PET-OMat-S (machine-learned potential) gives BeCu2GeSe3Te in P1 a formation energy of -0.3 eV per atom.
DFT-LDA predicts that N2Sc2Ti in R-3m has a density of states within about 0.2 eV of the Fermi energy of 0.413 states/eV per atom.
DFT (PBEsol) gives CaO8Sc4Sr in F-43m a lowest ω_opt(Γ) (< 0 if imaginary) of 154.9 cm⁻¹.
PET-OMat-S (machine-learned potential) gives ZrTi2InB in P4/mmm a mean atomic volume of 18 Å3/atom.
vdW-DF3-opt1 gives CdCl4Hg3Tl4 in I-42m (remark: doubtful: it includes the strain energy of another functional's geometry) a formation energy of -0.7 eV per atom.
DFT (PBEsol) predicts that AlAs2BaO8 in P-3m1 (in the BaAlP2O8 lattice) (remark: without LO-TO splitting) has a top zone-centre optical mode of 1044 cm⁻¹.
SevenNet-l3i5 (machine-learned potential) predicts that O2PbV in R-3m (under uniaxial strain of -2% in the [11-20] direction) has an energy relative to the unstrained structure of 0.813 meV/atom and a longitudinal stress in uniaxial tension (+) or compression (−) of -1.153 GPa.
SCAN predicts that AlBiCa2O6 in I4/m (in the Sr2AlBiO6 lattice) has a theoretical VBM–CBM gap of 1.4 eV.